According to MACE-MPA-0 (machine-learned potential), HfZrO4 (P21/c) has an energy relative to the P4/mmm phase of -42.58 meV atom⁻¹. At the PET-OMat-S (machine-learned potential) level, hexagonal Ti$_{2}$NBr (P$\bar{6}$m2) (-1% isotropic strain within the (0001) plane) (remark: without LO-TO splitting) shows a highest optical phonon frequency at Γ of 447 cm-1. At the PBE+D3(BJ) level, hexagonal LaTl$_{2}$ (P6$_{3}$/mmc) shows a formation energy per atom of -0.3 eV per atom. According to HSE06@PBE, cubic BaSrHfZrO$_{6}$ (F$\bar{4}$3m) has a calculated band gap of 5.3 eV. At the LDA level, rhombohedral GaAlAs$_{2}$ (R3m) (using the GaAlP$_{2}$ cell parameters) shows an elastic stiffness coefficient c$_{44}$ of 31.03 GPa. According to SCAN, orthorhombic LiAlSn$_{2}$O$_{6}$ (Pmm2) has a calculated direct gap E$_{g}$,dir of 1.006 eV. At the revPBE level, Fe3IrPt3Ni5 (Pmmm) shows an average DOS within approximately ±0.4 eV of the Fermi level of 1.004 states/eV per atom, a spin polarization P close to the Fermi level of -39.07 % and a largest atomic spin magnetic moment of 3.035 μ_B. At the SevenNet-l3i5 (machine-learned potential) level, Pt2Al (P63/mmc) shows a volume per atom of 15 Å^3/atom. At the GFN1-xTB (tight binding) level, InGaN2 (P3m1) (at 8 GPa) shows a lowest zone-centre optic mode frequency (negative when imaginary) of 73.50 cm-1. According to PBEsol, InScN2 (P3m1) has a hole conductivity effective mass (directional harmonic mean) of 0.521 mₑ. According to PBE, trigonal ZrSi$_{7}$C$_{8}$ (P3m1) has a CBM effective mass of 0.95 mₑ. According to PBEsol, trigonal MgZn$_{5}$O$_{6}$ (P3m1) (-1.5% strain applied along the [1$\bar{1}$00] axis) has a volume per atom of 12 Å^3/atom.